DFT results

1. ZnSn3O4 (space group I4mm), Ga substituting for Zn, 1 in 4: LDA net spin moment of the cell 1 μB, largest spin moment on one atom 0.523 μB